When the surface reaction HCOOH_ads → CHOH_ads + O_ads on Mo(321) with 3.6 × 10¹⁴ cm⁻² of preadsorbed N(CH₃)₂ (simulation cell of 1.11 nm² in the surface plane) is calculated with optB88-vdW//rev-vdW-DF2 (remark: the same calculation in rev-vdW-DF2 missed its lab check on clean surfaces' barriers; any barrier to entering the layer is left out), the energy of the transition state relative to the gas-phase reactant is -1.06 eV.

When the surface reaction N₂H₄* → NH₂NH* + H* over Ru(0001) at a chd coverage of 1.9 per nm² (1.59 nm² cell, chd: 1,3-cyclohexadiene) is calculated with rev-vdW-DF2 (remark: this method missed its lab check on clean surfaces' barriers; any barrier to entering the layer is left out), the energy of the transition state relative to the gas-phase reactant is -0.50 eV.

When the reaction Ir(C2H4)2(acac)* → Ir(CH3C(O)CC(CH3)O)(C2H4)2* + H* on Ir(211) precovered with 2.2 Si per nm² (1.82 nm² cell, acac: acetylacetonate) is calculated with r²SCAN+rVV10//rev-vdW-DF2 (remark: the same calculation in rev-vdW-DF2 missed its lab check on clean surfaces' barriers), the energy of the transition state relative to the gas-phase reactant is -3.79 eV.

When the reaction Cu(hfac)(vtms)* → Cu(CF3C(O)CC(CF3)O)(vtms)* + H* on Al-terminated θ-CuAl2(001) precovered with 15.9 Al per nm² (1.83 nm² cell, hfac: hexafluoroacetylacetonate, vtms: vinyltrimethylsilane, SiC5H12) is calculated with RPBE//rev-vdW-DF2 (remark: the barrier may be far too high, as the path may not begin at the reactant's lowest pose), the energy of the transition state relative to the gas-phase reactant is 1.29 eV.